First-principles data

## Hf2ZrS3Se3 (P31m)
mTASK results
hole effective mass (harmonic mean over directions): 0.368 m₀

## PbO (P63mc), sheet, 4 layers
r²SCAN+rVV10 results
hole effective mass (harmonic mean over directions): 2.651 m₀

## Sn3S4Se2 (C2/m)
rev-vdW-DF2 results
hole effective mass (harmonic mean over directions): 1.549 m₀

## BiCuSF2 (Cmcm)
r²SCAN+D3(BJ)+SOC results
remark: doubtful
hole effective mass (harmonic mean over directions): 2.461 m₀

## MoBa3O6 (C2/m)
r²SCAN results
hole effective mass (harmonic mean over directions): 1.863 m₀

## GaS (C2/m), sheet, 3-layer stack
DFT-LDA results
hole effective mass (harmonic mean over directions): 1.574 m₀

## ordered MoS0.6Se1.4 (Cm), sheet, 1-layer-thick film
rVV10 results
hole effective mass (harmonic mean over directions): 0.659 m₀

## HfS2 (R-3m), sheet, 1-layer-thick film
r²SCAN+rVV10 results
hole effective mass (harmonic mean over directions): 0.266 m₀

## Mg2SrH6 (P-31m)
TASK results
remark: doubtful
hole effective mass (harmonic mean over directions): 1.084 m₀

## ZnCd2BeS4 (R3m)
GGA-PBEsol results
hole effective mass (harmonic mean over directions): 0.433 m₀
Voigt–Reuss–Hill shear modulus: 23.84 GPa
VRH Young's modulus: 64.16 GPa
C11: 96.78 GPa
C12: 48.43 GPa

## InSbSSe2 (P3m1), sheet, 1-layer-thick film
HLE17 results
hole effective mass (harmonic mean over directions): 0.542 m₀

## Bi3ScSe6 (P2_1/m)
SOGGA results
hole effective mass (harmonic mean over directions): 0.855 m₀

## AlGaSiO5 (Cmc21)
BEEF-vdW results
hole effective mass (harmonic mean over directions): 2.030 m₀

## SnAl2Te (I-42d)
TASK results
hole effective mass (harmonic mean over directions): 0.527 m₀

## HgSe (Pnma), sheet, 3-layer stack
rev-vdW-DF2 results
hole effective mass (harmonic mean over directions): 0.154 m₀

## IrPTe (Pca2_1)
DFT-LDA results
hole effective mass (harmonic mean over directions): 0.432 m₀